Calculated properties

hafnium oxide in Pca21, Mg-on-Hf substitution neighboring a N-on-O substitution, charge +3, at a 3-fold site of O, C1 symmetry, local vibrational mode: the 2nd highest of 3, an asymmetric O-N-O stretch by PBEsol at r2SCAN's lattice (remark: its lab check passed, but had no case like this) => ω_harm 1232 1/cm
vanadium in Im-3m, F_{i} diffusion by PBEsol + harmonic transition-state theory on rescaled r2SCAN geometries and vibrations (remark: not checked against measurements; run without spin, though r2SCAN would give the crystal moments) => log10 of the diffusion coefficient in m²/s at 100 °C -16.1, log10 of the diffusion coefficient in m²/s at 400 °C -12.1, log10 of the diffusion coefficient in m²/s at 800 °C -10.3, Arrhenius activation energy Ea of diffusion at 400 °C 0.67 eV, base-10 logarithm of the Arrhenius prefactor for diffusion in m²/s at 400 °C -7.1
amorphous In-Ga oxide (In:Ga = 1:5), O atom (neighbours Ga at 1.86 Å (which has 5 O), Ga at 1.89 Å (5 O), Ga at 1.91 Å (4 O)), defect-free, quenched sample 6, 1 eV broadening, energy scale calibrated to ZnO's measured peak by LAK with a full core hole on r2SCAN geometries (remark: not checked against measurements; a learned potential made the glass) => oxygen K-edge photoabsorption cross section at peak 1 of 3 1.51 Mb, peak absorption cross section at the oxygen K edge (2nd peak out of 3) 0.65 Mb, O K-edge XANES peak cross-section (peak 3 of 3) 0.43 Mb
amorphous GeSe, reaction Ge-Se + H2O → Ge-OH + H-Se of one molecule with one Ge-Se bond, at one 2.43 Å bond picked for a low transition state, with the attacked Ge bonded to 2 Se and 2 Ge, and the leaving Se to 2 Ge at an angle of 94° to the bond by PBE0-D3(BJ) on r2SCAN+rVV10 geometries (remark: barely checked against measurements; a learned potential made the glass; probably about 0.2 eV too low, to judge by coupled cluster on molecules; the highest of 2 saddles) => transition-state energy relative to the gas-phase molecule and pristine glass 0.64 eV, reaction barrier measured from the molecule's most stable state beside the bond 0.84 eV
amorphous In-Ga oxide (In:Ga = 1:1), Ga atom (with a share of the trapped electrons; neighbours O at 1.83, 1.85 and 1.85 Å; nearest metal In at 2.79 Å; 1.63 Å from the defect) at an O vacancy with one H 4.3 Å away (charge -1; as H on metal; the missing O was bonded to 1 In and 2 Ga; the metals nearest to the vacant site are Ga at 1.6 Å, Ga at 1.7 Å, In at 1.8 Å, Ga at 2.7 Å and Ga at 4.2 Å) by r2SCAN ΔSCF (remark: not checked against measurements; a learned potential made the glass; metals trap two of the electrons, and in HSE06 such forms are almost never as stable as charge +1; without the cell's charged background, about 0.2 eV higher per unit of positive charge) => ΔBE(Ga 2p) relative to the Ga mean in the defect-free film -0.54 eV
displacement of 2 H2O from aqueous [Rh(H2O)6]³⁺ by one C2H8N2 to form [Rh(C2H8N2)(H2O)4]³⁺, ligand, in any protonation state: ethylenediamine by r2SCAN-D4/SMD//B3LYP-D4 with 12 explicit outer waters (remark: the same calculation in ωB97M-V/SMD missed its lab check; the method's mean absolute error on like measurements is 2.9 log units; a structure keeps a stray imaginary mode) => decadic logarithm of the complexation constant at 25 °C 26.4
gaseous YBr2(NH2), name: amidodibromoyttrium by binary-encounter-Bethe (BEB) theory on G0W0 levels//ωB97X-D3(BJ) (remark: not checked against measurements) => Maxwellian electron-impact ionization rate coefficient at Te = 2 eV 6.3e-16 m³/s, Maxwellian electron-impact ionization rate coefficient at Te = 3 eV 5e-15 m³/s, Maxwellian electron-impact ionization rate coefficient at Te = 5 eV 3e-14 m³/s, Maxwellian electron-impact ionization rate coefficient at Te = 10 eV 1.4e-13 m³/s
sublimation Al2(C6H14NO)2(tBu)4(s) → Al2(C6H14NO)2(tBu)4(g) (C6H14NO has SMILES CC(C)(C)NCC[O-]), molecular crystal, P21/c symmetry, primitive-cell Z = 2, hypothetical structure with the Ga analogue as template by r2SCAN-D4//rev-vdW-DF2 (remark: the same calculation in rev-vdW-DF2 missed its lab check on differences between like compounds) => E_sub (no ZPE or thermal corrections) 143.1 kJ mol⁻¹, estimated sublimation enthalpy ΔH_sub at 298 K (static ΔE_sub − 2RT) 138.1 kJ mol⁻¹, D4 dispersion contribution to the static sublimation energy 102.7 kJ mol⁻¹
Ru in P63/mmc, randomly placed Ta atoms on Ru sites, 6.2 per 100 lattice sites, atoms at rest, averaged over directions by PBEsol + Kubo-Greenwood => electrical resistivity in the T → 0 limit 18.3 uOhm cm, residual resistivity per unit defect concentration 2.9 μΩ cm per % of sites
Ta at the Σ13 (320)[001] symmetric tilt grain boundary in fcc Cu, solute swapped for a Cu atom 2.7 Å from the plane of the boundary, one per 0.69 nm² of boundary area by DFT-r2SCAN (remark: this method missed its lab check) => solute binding energy relative to a substitutional site in bulk Cu, negative if bound -0.22 eV
alpha-quartz GeO2 in P3121, Mg on Ge's site, charge +1, spin 3/2, about C2 symmetry, nucleus: Mg with 4 O at 1.90 to 1.97 Å, part of the defect, 1.97 Å from the atom with the most spin by DFT-HSE06 (remark: a lower, rearranged state exists; the ground state is unsure; the isotropic part lacks core polarization) => principal value of A(²⁵Mg) with the lowest magnitude 4.42 MHz, ²⁵Mg HFC principal component Aii (middle in magnitude) 4.57 MHz, largest-magnitude principal value of the ²⁵Mg hyperfine tensor 4.63 MHz
c-silicon, B at a substitutional site neighboring Pt at a substitutional site, overall spin moment 1 μB when the defect charge is 0, 0 μB when it is -1 by HISS (remark: such values missed their lab check) => emission FWHM at 0 K for electron capture in charge state 0 0.13 eV, 0 K emission peak width (FWHM) for capture of a VBM hole by the -1 charge state 0.12 eV
unbroken Si-O bond near the HfSiO4-on-Si(001) interface, 0.1 Å into the Si from interface 1, the upper (001) face of Si against HfSiO4, total charge 0, reaction: Si-O + HF → Si-F + H-O by RPBE (remark: one path at one site in one model; the end is hardly a minimum; not checked against measurements) => energy of reaction (final minus initial state) 1.67 eV
wurtzite gallium nitride, interstitial Ir, charge -1, atom: Ir with 3 N at 2.10 to 2.49 Å and 5 Ga at 2.19 to 2.54 Å, part of the defect by DFT-r2SCAN => ground-state Bader charge of Ir -0.48 e
Si–N bond scission by aqueous HF/H3PO4 in the SiN_x model cluster Si(NHSiH3)(OH)2-NHSiH3, 3 additional explicit water molecules, 1 M preassociated etchant, associative pathway by r2SCAN-D4/SMD//B3LYP-D4 (remark: this method missed its lab check; ωB97M-V's Si-N barriers are far below those from measured etch rates) => ΔG‡(25 °C, largest rise from reactants or any earlier minimum) 29.9 kJ mol⁻¹, log10 of the Eyring rate constant per bond (s⁻¹) at 25 °C and 1 M preassociated etchant 7.6
Ru/o-HfO2/Ru stack in short circuit ((111)-oriented Pca2_1 film, (0001)-oriented metal), 6 cation planes thick, hcp Ru strained to fit the film, abrupt single-domain model, polarization counted from cubic fluorite, with 1/2 O removed and 1/2 N added for each outermost cation at its top interface, polarized toward the top interface, at the interface that the polarization points toward by r2SCAN+rVV10 (remark: not checked against measurements) => areal density of Hf(film)–Ru(electrode) contacts 37.9 per nm², shortest contact distance between film Hf and electrode Ru atoms 2.69 Å, mean contact distance between the film's hafnium and the electrode's ruthenium atoms 3.29 Å